DFT (r2SCAN) gives the (010) surface of Cu2HgIn2S5 (Cm) (7.9 Å film) an EA of 4.40 eV.
DFT (PBEsol) gives the GaAl2P2Sb (100) surface (I-4m2, tetragonal) (4.0-Å-thick slab) an EA of 3.78 eV.
HLE17 gives a (100)-oriented slab of K2MgGeSe4 (~12 Å thick, indexed on the ordered crystal's axes, outermost Se replaced by Te) an EA of 5.04 eV.
HSE03 predicts that the MgCd2SSe2 (100) surface (Cmc21, orthorhombic) (18.9-Å-thick slab) has an EA of 4.13 eV.
PBE0@PBE predicts that an isolated sheet of BiSbSeTe2 (Cm, monoclinic) (1 monolayer) (remark: doubtful) has an EA of 4.28 eV.
DFT (PBEsol) gives the BaZnOS (11-20) surface (P3m1, trigonal) (6.0-Å-thick slab) an EA of 2.02 eV.
r2SCAN+D3(BJ)-ATM gives a neutral hydrogen vacancy (V(H)) in a sheet of H3OBr (35-atom supercell) (remark: doubtful) an EA of 6.50 eV.
hybrid DFT (HSE06) gives the (311) facet of K-Pt compound K2Pt (Fm-3m, cubic) (11.3-Å-thick slab) an EA of 2.02 eV.
BLYP gives the (111) facet of cadmium oxide (CdO) (Pm-3n, cubic) (5.4-Å-thick slab) an EA of 4.28 eV.
SCAN+rVV10 predicts that the CsPbCl2Br (100) surface (P4/mbm, tetragonal) (7.7-Å-thick slab) has an EA of 3.18 eV.
r2SCAN+rVV10 predicts that the (110) surface of Fr2NiCl6 (Fm-3m) (14.5 Å film) has an EA of 6.13 eV.
mBEEF predicts that the Sr2GeNAs (010) surface (P21/m, monoclinic) (7.9-Å-thick slab) has an EA of 2.67 eV.
DFT (r2SCAN) gives a (10-11) film of SrO (about 15 Å thick, with S for the outermost O) an EA of 5.20 eV.
DFT (r2SCAN) gives a neutral fluorine vacancy (V(F)) (next to 1 Ni) in a sheet of nickel bismuth fluoride (NiBi2F8) (33-atom supercell) (remark: doubtful) an EA of 4.84 eV.
HSE06@PBE predicts that a sheet of SnS2 has an EA of 4.91 eV.
DFT (r2SCAN) gives the (110) facet of francium scandium indium chloride (Fr2ScInCl6) (Fm-3m, cubic) (11.6-Å-thick slab) an EA of 3.36 eV.
HSE12s predicts that an isolated sheet of Hf2PtSe3Te3 (Cm, monoclinic) (2L) (remark: doubtful: this k-mesh is coarse for a metal) has an EA of 4.32 eV.
DFT (PBEsol) predicts that the Ge5Si (110) surface (C2/m, monoclinic) (hydrogen-terminated film, 7.6 Å thick) has an EA of 3.10 eV.
DFT (r2SCAN) gives the ordered In0.5Al0.5S (010) surface (Ima2, orthorhombic) (18.0-Å-thick slab) an EA of 3.60 eV.
DFT (PBEsol) predicts that a (100)-oriented slab of calcium magnesium antimonide (CaMgSb2) (~9 Å slab cut parallel to {100} of the tetragonal parent structure, with Cd occupying the outermost Mg sites) has an EA of 3.92 eV.
r2SCAN+rVV10 gives the (001) surface of CrSbS3 (Pnma) (18.8 Å film) an EA of 4.38 eV.
PBEsol+D3(BJ) predicts that the (100) facet of barium aluminum sulfide (BaAl2S4) (I422, tetragonal) (3.8-Å-thick slab) has an EA of 2.81 eV.
rVV10 predicts that a sheet of HfW2O8 (P-3m1) (3 layers) has an EA of 5.39 eV.
vdW-DF-C09 gives a phosphorus atom occupying an oxygen lattice site (P(O)) (3-fold site) in a sheet of PdSeO3 (substituted fraction x = 1/18) (remark: doubtful) an EA of 4.39 eV.